Calculated properties

Crystal	Case	Method	Remark	Result
V_O with added F near the a-Al2O3/a-InGaZnO4 interface	0.4 Å into the a-Al2O3 from interface 2	HSE06	one site in one model; includes a wider rearrangement of the stack; an unsure charge correction; a lower structure may be missing; not checked against measurements	passivation reaction energy at the midgap Fermi level of amorphous InGaZnO4, chemical potential set by F2 molecules (negative if exothermic) -2.80 eV; energy change on passivation from HF, evolving 1/2 H2, with the Fermi level at midgap of amorphous InGaZnO4 (exothermic < 0) 0.10 eV
V_O with added F near the a-SiO2/a-InGaZnO4 interface	2.2 Å into the a-InGaZnO4 from interface 1	HSE06	one site in one model; a lower structure may be missing; not checked against measurements	passivation reaction energy at the midgap Fermi level of amorphous InGaZnO4, chemical potential set by F2 molecules (negative if exothermic) -3.31 eV; energy change on passivation from HF, evolving 1/2 H2, with the Fermi level at midgap of amorphous InGaZnO4 (exothermic < 0) -0.41 eV
near-interfacial Si DB (three back bonds to C) with added F in a stack of SiO2 on (11-20)-face 4H-SiC	interface 2, 0.8 Å inside the 4H-SiC	HISS	one site in one model; the site was built around H, so may be tight; a lower structure may be missing; not checked against measurements	passivation reaction energy referenced to F2 molecules, with the Fermi level at midgap of 4H-SiC (negative = exothermic) -5.23 eV; passivation reaction energy (negative if exothermic) from HF, releasing 1/2 H2 (Fermi level at mid-gap of 4H-SiC) -2.19 eV
Si dangling bond (backed by three O) with added F near the interface of nitrided SiO2 on Si(001)	5.9 Å into the a-SiO2 from interface 1	r2SCAN	one site in one model; the site was built around H, so may be tight; a lower structure may be missing; not checked against measurements	passivation reaction energy referenced to molecular F2 (EF at Si mid-gap, negative = exothermic) -5.96 eV; passivation energy with HF, releasing 1/2 H2 (negative if exothermic, Fermi level at Si midgap) -3.14 eV